Calculated properties

Calculations on rhombohedral InSc2N (space group R-3m) (uniaxial [0001] strain of -1%) with SevenNet-0 (machine-learned potential) yield a mean atomic volume of 17.3 Å^3/atom.